DFT results

Task: estimate the DD-RSH-CAM result for Pt on Mg's site in Mg3CdTe4 [P-43m] (an ordered alloy).
Answer: nearest-neighbour distance d_NN of Pt (neighbour: Te), charge +2 2.57 Å, off-center displacement of Pt (charge state +2) 0.13 Å, nearest-neighbour distance d_NN of Pt (neighbour: Te), charge +1 2.59 Å, off-center displacement of Pt (charge state +1) 0.27 Å, nearest-neighbour distance d_NN of Pt (neighbour: Te), charge -1 2.69 Å and off-center displacement of Pt (charge state -1) 0.01 Å